Simulation summary

rock-salt tin monotelluride (space group Fm-3m) (uniaxially strained by +1% along [110]) was studied in r2SCAN, where its energy relative to the unstrained cell equals 0.572 meV/atom and its uniaxial stress, positive in tension equals 0.566 GPa.
Within PBEsol, beta-cristobalite silicon dioxide (space group I-42d) (uniaxially strained by +2% along [100]) is found to have an energy relative to the unstrained cell of 0.839 meV/atom and a uniaxial stress, positive in tension of 1.209 GPa.
Within PBEsol, Ag10InSn (space group C2/m) ((001) in-plane biaxial strain of +3%) (remark: doubtful) is found to have an energy relative to the unstrained cell of 4.143 meV/atom.
Within PET-OMAD-S (machine-learned potential), SrCuO2 (space group Cmcm) (-3% biaxial strain in (010), no Poisson relaxation) is found to have an energy relative to the unstrained cell of 17.39 meV/atom and a mean in-plane stress, positive in tension of -7.158 GPa.
Within r2SCAN, niobium diarsenide (space group C2/m) ((001) in-plane biaxial strain of +0.5%) is found to have an energy relative to the unstrained cell of 0.817 meV/atom and a mean in-plane stress, positive in tension of 1.424 GPa.
Within MACE-MPA-0+D3(BJ) (machine-learned potential), CaMgVI6 (space group P312) ((0001) in-plane biaxial strain of -1%) is found to have an energy relative to the unstrained cell of 1.190 meV/atom and a mean in-plane stress, positive in tension of -0.543 GPa.
zinc-blende cadmium(II) telluride (space group F-43m) (uniaxially strained by +2% along [001]) was studied in PBEsol, where its energy relative to the unstrained cell equals 0.955 meV/atom and its uniaxial stress, positive in tension equals 0.505 GPa.
Within PET-OMat-S (machine-learned potential), Cd4HgS3Te2 (space group R3m) ([11-20], [1-100] shear strain component = +4.5%) is found to have an energy relative to the unstrained cell of 3.213 meV/atom and a shear stress of 0.754 GPa.
Within r2SCAN+rVV10, Sc2SeTe2 (space group R-3m) (+1.5% shear strain between [1-100] and [11-20]) is found to have an energy relative to the unstrained cell of 0.653 meV/atom and a shear stress of 0.508 GPa.
Within PET-OMAD-S+D3(BJ) (machine-learned potential), GaBNAs (space group P-6m2) (-3% biaxial strain in (0001), no Poisson relaxation) (remark: doubtful: it relaxed to a cell whose proportions differ from the given one's by over 8%) is found to have an energy relative to the unstrained cell of 49.86 meV/atom and a mean in-plane stress, positive in tension of -19.24 GPa.
RbAg2RhF6 (space group R-3) ((11-20) in-plane biaxial strain of +0.8%) was studied in WC, where its energy relative to the unstrained cell equals 0.346 meV/atom and its mean in-plane stress, positive in tension equals 0.345 GPa.
Within PET-OMat-S (machine-learned potential), Ta5Ru (space group C2/m) (+3% uniaxial strain along [010]) is found to have an energy relative to the unstrained cell of 8.850 meV/atom and a uniaxial stress, positive in tension of 5.485 GPa.
cubic tantalum monocarbide (uniaxially strained by +3% along [111]) was studied in LDA (remark: doubtful), where its energy relative to the unstrained cell equals 13.22 meV/atom.
CaPtPb2O6 (space group Cmmm) (uniaxially strained by +1.5% along [100]) was studied in MACE-MPA-0 (machine-learned potential), where its energy relative to the unstrained cell equals 1.463 meV/atom and its uniaxial stress, positive in tension equals 2.108 GPa.
Ga4BAs5 (space group R3m) (-1% uniaxial strain along [11-20]) was studied in r2SCAN+D4, where its energy relative to the unstrained cell equals 0.854 meV/atom and its uniaxial stress, positive in tension equals -1.333 GPa.
Within PET-MAD-S 1.6 (machine-learned potential), ZnO (space group P63mc) (+0.5% biaxial strain in the (11-20) plane) is found to have an energy relative to the unstrained cell of 0.374 meV/atom and a mean in-plane stress, positive in tension of 0.988 GPa.